Simulation summary

ωB97M-V/SMD//B3LYP-D4 run on aqueous cleavage of the Si-O bond of SiF-O at a corner of the cube Si8O12, whose other corners bear H (a cluster model of SiO2) by HF2⁻, associative attack at 1 molar etchant, with 3 more water molecules included explicitly (remark: this method missed its lab check) finished: gas-phase electronic energy component of the Gibbs free energy of activation at 25 °C = -73.9 kJ mol⁻¹, solvation contribution to the Gibbs free energy of activation (implicit solvent, 25 °C) = 41.8 kJ mol⁻¹, ΔZPVE term in ΔG‡ (25 °C) = 10.7 kJ mol⁻¹, finite-temperature enthalpy correction to the Gibbs free energy barrier (without ZPVE) at 25 °C = -3.4 kJ mol⁻¹, -TΔS term in the Gibbs free energy barrier at 25 °C = 66.7 kJ mol⁻¹
one-shot HSE06 on r2SCAN+rVV10 orbitals and geometries run on Pca2_1 Hf₀.₅Zr₀.₅O₂ (010) slab in vacuum (2 cation layers), Ps along c, interleaved Hf and Zr atomic layers, double-sided H₂O adsorption, 2 per side per 27 Å² cell (remark: the same calculation in r2SCAN+rVV10 missed its lab check) finished: E_surf (mean of both faces, relative to the crystal and free H2O at 0 K) = -0.05 J/m2
r2SCAN+rVV10 run on short-circuited capacitor of tetragonal P4mm BaTiO₃ (001) between a SrO-terminated SrRuO₃(001) bottom electrode and a SrO-terminated SrMoO₃(001) top electrode, 17 cation planes thick, ending in TiO2, cubic perovskite SrRuO3 and cubic perovskite SrMoO3 strained to fit the film, abrupt single-domain model, polarized away from the top interface, reached by spontaneous reversal from the opposite polarity (remark: not checked against measurements) finished: out-of-plane strain at the film centre with respect to bulk constrained to the same in-plane lattice = -0.3 %, bulk-averaged out-of-plane polar cation–anion offset Δz_bulk = 0.14 angstrom
DFT-r2SCAN run on oxygen vacancy with incorporated hydrogen near the interface between amorphous HfO₂ and the amorphous SiO₂ beneath it, 0.8 Å into the a-SiO₂ from interface 1 (remark: one site in one model; includes a wider rearrangement of the stack; not checked against measurements) finished: Eb (positive if bound) vs. interstitial H 4.0 Å into amorphous SiO₂, EF at the conduction band minimum of amorphous HfO₂ = 0.48 eV
transition-state theory on r2SCAN+rVV10 run on hydroxylated (101) face of α-cristobalite (SiO₂) bearing 4.9 Q³ silanols per nm², etch step (*O)SiF(CH3)2 + HF(g) + NH3(g) → *OH + NH3(g) + SiF2(CH3)2(g) (HF breaking the last Si-O back bond, with NH3 as the proton's relay), simulation cell of 1.63 nm² (remark: this method missed its lab check on barriers; a barrierless path may exist; a higher saddle may lie on the way; a proton is already shared or passed in the adsorbed state; the products lie above the transition state) finished: log10(k/s⁻¹) for barrier crossing from the adsorbed state at 25 °C = -2.5, log10(k/s⁻¹) for barrier crossing from the adsorbed state at 250 °C = 4.2, log10(k/s⁻¹) for barrier crossing from the adsorbed state at 600 °C = 7.7
DFT-r2SCAN run on amorphous phase of InGaZnO₄ (3 K/ps quench), Zn atom (bonded to 4 O; 3.25 Å from the defect) at an O vacancy holding one H (charge -1; as H on metal; the missing O was bonded to 1 In, 1 Ga and 1 Zn; nearest metals Ga at 1.6 Å, In at 1.9 Å, Zn at 1.9 Å, Ga at 3.2 Å and In at 3.5 Å) (remark: such values missed their lab check; a learned potential made the glass; metals trap two of the electrons, and in HSE06 such forms are almost never as stable as charge +1; includes a lasting rearrangement of the glass; the sign means little, as η is near 1) finished: ⁶⁷Zn quadrupole coupling C_Q (eQV_zz/h) = 20.7 MHz, EFG tensor asymmetry = 0.92
BEEF-vdW on rescaled rev-vdW-DF2 geometries run on Nb in place of one Si atom in the top plane of the Si-terminated C49-TiSi2(021) surface, axes a < c < b (remark: the same calculation in rev-vdW-DF2 missed its lab check on pure metals; the real surface would probably be partly covered by its own adatoms; metastable, as the impurity lies lower away from the site) finished: substitution energy of Nb for Si relative to bulk Nb and bulk Si = 1.35 eV, energy of segregation from the corresponding site 5.4 Å deep to this site (negative if favorable) = 0.10 eV
CCSD(T)//ωB97X-D3(BJ) run on the gas-phase dissociative electron attachment e⁻ + TaF5(OH2) → TaF4(OH2)⁻ (as loosely held pieces) + F (remark: not checked against measurements) finished: reaction threshold energy from thermochemistry at 0 K = 4.46 eV
PBEsol on rescaled r2SCAN geometries run on cubic titanium(IV) carbide [Fm3̄m, no. 225], Cl interstitial defect (Clᵢ), energetically most favorable site, gaseous Cl₂ as the Cl reservoir (remark: not checked against measurements; the lowest interstitial has a host atom off its site, which may take a high barrier to reach) finished: dissolution energy neglecting zero-point vibrations = 3.32 eV, solution energy including r2SCAN zero-point energy = 3.37 eV
HSE06 on r2SCAN+rVV10 geometries run on polar orthorhombic (Pca21) HfO2 with Al on 12.5% of the cation sites and W on 6.25% of the cation sites, stress-free, one quasi-random Hf26Al4W2O64 cell, lowest unconstrained path found for polarization reversal in 32 formula units (remark: not checked against measurements; the path passes a structure below both polar states; its saddle is one of uniform reversal) finished: polarisation switching barrier = 1.8 meV per formula unit
DFT-r2SCAN run on In-Zn-O in the amorphous phase (In:Zn at. ratio 2:1), O atom (bonded to 4 In; 3.09 Å from the defect) at an O vacancy holding two H (charge +2; as one H on metal and a hydroxyl; the missing O was bonded to 4 In; nearest metals In at 2.1 Å, In at 2.3 Å, In at 2.3 Å, In at 2.7 Å and Zn at 3.7 Å) (remark: such values missed their lab check; a learned potential made the glass) finished: C_Q(¹⁷O) = 2.24 MHz, EFG tensor asymmetry = 0.47
DFT-r2SCAN run on bixbyite diindium trioxide, Br substituting for O (Br_O), M_tot = 1 μ_B at q = +2, M_tot = 0 μ_B at q = +1 (remark: one charge would lose its carrier to a band; such barriers missed their lab check, and real ones can be far lower) finished: classical electron capture barrier at charge +2 from the configuration coordinate diagram = 0.17 eV
DFT-r2SCAN run on C [Fd-3m], interstitial Ar, neutral finished: dNN(Ar–C) = 1.47 angstrom, k_stretch(Ar–C) for the nearest C = 49.0 eV/Å², distance from Ar to each of its 2nd to 3rd closest C neighbors = 1.69 angstrom, bond-stretching force constant between argon and each of its 2nd to 3rd closest carbon atoms = 16.7 eV/Å²
DD-PBE0 on HSE06 geometries run on beta-trisilicon tetranitride, Hf substituting for Si complexed with an O interstitial defect (Hf_Si–Oᵢ), charge -1, spin 1/2, about C1 symmetry, nucleus: Hf with 4 N at 1.99 to 2.08 Å and 1 O at 2.04 Å, part of the defect, 2.04 Å from the atom with the most spin (remark: this charge is never the stable one; the isotropic part lacks core polarization) finished: Hf-177 isotropic HFCC = -30.8 MHz, axial part (A∥ − A_iso)/2 of the ¹⁷⁷Hf hyperfine tensor = 1.55 MHz
DD-RSH-CAM run on bixbyite scandium sesquioxide, Cr substituting for Sc (Cr_Sc), Wyckoff 8a site, 6-fold coordinated by O, mean neighbour distance 2.12 Å (remark: this charge state isn't settled) finished: nearest-neighbour Cr–O distance, charge state -3 = 2.08 angstrom, Cr off-site displacement, q = -3 = 0.05 angstrom
transition-state theory on rev-vdW-DF2//r2SCAN+rVV10 run on otherwise uncovered AlN(101̄0), reaction Al(CH3)2* → AlCH3* + CH3* (decomposition of an adsorbed fragment; the group's CH3 moves to a surface Al atom that is three or more bonds from its site, and its Al atom bonds to a surface N atom that is two bonds from its site) at two bonded surface atoms (Al-H and N-Al(CH3)2), in-plane supercell area of 1.23 nm² (remark: r2SCAN+rVV10 missed its lab check on barriers) finished: common logarithm of the barrier-crossing rate coefficient in s⁻¹ at 1100 °C = 11.9, common logarithm of the barrier-crossing rate coefficient in s⁻¹ at 1350 °C = 12.0, common logarithm of the barrier-crossing rate coefficient in s⁻¹ at 1600 °C = 12.0